DFT results

DFT-LDA predicts that InGa3P2Sb2 (P-4m2) ((001) in-plane biaxial strain of -2%) has a volume of 24.3 Å³ per atom.